DFT results

Within r2SCAN+rVV10, the band of the torsion of OH bonded to Si (one mode per cell) at the reacting site after the step O-H* + Hf(OEt)4 → O-Hf(OEt)3* + EtOH on α-cristobalite SiO2(101) with 4.9 single silanols per nm² (1.6 nm² cell) (remark: such values missed their lab check in r2SCAN+rVV10; the product may have lower forms) is found to have a harmonic vibrational frequency of 865 1/cm and a harmonic frequency of the deuterated isotopologue (D replacing H) of 621 1/cm.